[harmonic transition-state theory on optB88-vdW//rev-vdW-DF2] the reaction CH2CCCHCHCHCO* → CH2CCCHCHCHC* + O* on Rh(211) (remark: the same calculation in rev-vdW-DF2 missed its lab check on barriers): log10 kf(200 °C) in s⁻¹ = 2.8, log10 kf(300 °C) in s⁻¹ = 4.5, log10 kf(400 °C) in s⁻¹ = 5.7, base-10 logarithm of the per-site reverse rate constant in s⁻¹ at 300 °C and unit coverages = 0.8
[harmonic transition-state theory on RPBE//rev-vdW-DF2] reaction Mo((CH3)3CN)(N(CH3)2)2* → Mo(N(CH3)2)2* + (CH3)3CN* on Mo(110) (remark: the saddle has no imaginary mode on a rigid slab): log10 kf(200 °C) in s⁻¹ = 1.7, log10 kf(300 °C) in s⁻¹ = 3.6, log10 kf(400 °C) in s⁻¹ = 5.0, base-10 logarithm of the per-site reverse rate constant in s⁻¹ at 300 °C and unit coverages = -6.7
[harmonic transition-state theory on rev-vdW-DF2] reaction Ru(cymene)(chd)* + O* → Ru(cymene)* + cyclo[CH(O)CH2CH2CHCHCH]* on Ru(0001), chd: 1,3-cyclohexadiene, cymene: p-cymene (remark: this method missed its lab check on barriers; the path may rise further; the barrier may be too low, as DFT didn't follow the whole path; only an estimate, as no saddle converged): log10(kf/s⁻¹) at 200 °C, per site at unit coverages = -16.9, log10(kf/s⁻¹) at 300 °C, per site at unit coverages = -11.3, log10(kf/s⁻¹) at 400 °C, per site at unit coverages = -7.4, base-10 logarithm of the per-site reverse rate constant in s⁻¹ at 300 °C and unit coverages = -24.7
[harmonic transition-state theory on RPBE//rev-vdW-DF2] the reaction MoOCl4* → MoOCl3* + Cl* on Si-terminated Mo5Si3(110) (remark: it probably has a faster way to split): log10 kf(200 °C) in s⁻¹ = 12.4, log10 kf(300 °C) in s⁻¹ = 12.5, log10 kf(400 °C) in s⁻¹ = 12.5, log₁₀ of the surface reaction probability per collision from the gas phase at 300 °C = 0.0
[harmonic transition-state theory on rev-vdW-DF2] SiI2* → SiI* + I* on Si-terminated TiSi(210) (b < c < a) (remark: this method missed its lab check on barriers; a bond is so stretched that an adsorbate may be little more than its pieces): log10 kf(200 °C) in s⁻¹ = 11.2, log10 kf(300 °C) in s⁻¹ = 11.4, log10 kf(400 °C) in s⁻¹ = 11.6
[harmonic transition-state theory on RPBE//rev-vdW-DF2] the reaction HN(CH3)2* → CH3NHCH2* + H* on Ni(111): log10 kf(200 °C) in s⁻¹ = 2.9, log10 kf(300 °C) in s⁻¹ = 4.6, log10 kf(400 °C) in s⁻¹ = 5.8, base-10 logarithm of the per-site reverse rate constant in s⁻¹ at 300 °C and unit coverages = 6.5, log₁₀ of the surface reaction probability per collision from the gas phase at 300 °C = -10.6
[harmonic transition-state theory on rev-vdW-DF2] surface reaction CH3CHCH_ads → CH2CHCH_ads + H_ads on CoAl(110), Al/Co termination (remark: this method missed its lab check on barriers): log10 kf(200 °C) in s⁻¹ = 4.0, log10 kf(300 °C) in s⁻¹ = 5.5, log10 kf(400 °C) in s⁻¹ = 6.5, base-10 logarithm of the per-site reverse rate constant in s⁻¹ at 300 °C and unit coverages = 3.8
[harmonic transition-state theory on r²SCAN+rVV10//rev-vdW-DF2] surface reaction CH2NH_ads → CHNH_ads + H_ads on Al3Sc(111), Al/Sc termination (remark: the same calculation in rev-vdW-DF2 missed its lab check on barriers): log10 kf(200 °C) in s⁻¹ = 6.5, log10 kf(300 °C) in s⁻¹ = 7.6, log10 kf(400 °C) in s⁻¹ = 8.4, base-10 logarithm of the per-site reverse rate constant in s⁻¹ at 300 °C and unit coverages = 8.0, log₁₀ of the surface reaction probability per collision from the gas phase at 300 °C = 0.0
[harmonic transition-state theory on RPBE//rev-vdW-DF2] the reaction CH3CNCH2* → CH2CNCH2* + H* on Al/Rh-terminated RhAl(110): log10 kf(200 °C) in s⁻¹ = 6.0, log10 kf(300 °C) in s⁻¹ = 7.2, log10 kf(400 °C) in s⁻¹ = 8.0, base-10 logarithm of the per-site reverse rate constant in s⁻¹ at 300 °C and unit coverages = 6.3
[harmonic transition-state theory on rev-vdW-DF2] loss of F from Al(N(CH3)2)F* to form Al(N(CH3)2)* and F* on the mixed Al/Ir termination of IrAl(110) (remark: this method missed its lab check on barriers): log10 kf(200 °C) in s⁻¹ = 0.3, log10 kf(300 °C) in s⁻¹ = 2.7, log10 kf(400 °C) in s⁻¹ = 4.4, base-10 logarithm of the per-site reverse rate constant in s⁻¹ at 300 °C and unit coverages = 11.8
[harmonic transition-state theory on rev-vdW-DF2] reaction Al(hfac)I* → AlI* + hfac* on Al-terminated θ-CuAl2(001), hfac: hexafluoroacetylacetonate (remark: this method missed its lab check on barriers; the saddle has no imaginary mode on a rigid slab): log10 kf(200 °C) in s⁻¹ = 6.0, log10 kf(300 °C) in s⁻¹ = 7.3, log10 kf(400 °C) in s⁻¹ = 8.3
[harmonic transition-state theory on optB88-vdW//rev-vdW-DF2] the reaction Ru(Me-amd)2(CO)* → Ru(Me-amd)(CO)* + Me-amd* on Al-terminated RuAl(100), Me-amd: N,N'-dimethylacetamidinate (remark: the same calculation in rev-vdW-DF2 missed its lab check on barriers; the barrier may be too low, as DFT didn't follow the whole path): log10 kf(200 °C) in s⁻¹ = 10.1, log10 kf(300 °C) in s⁻¹ = 10.7, log10 kf(400 °C) in s⁻¹ = 11.1, base-10 logarithm of the per-site reverse rate constant in s⁻¹ at 300 °C and unit coverages = 2.6